First-principles data

At the LDA level, CuAu-ordered GaAs0.5Sb0.5 (+4.5% uniaxial strain along [001]) shows a calculated energy gap of 0.00 eV. Experiment gives unstrained GaAs0.5Sb0.5 (alloy, F-43m) a band gap of 0.81 eV.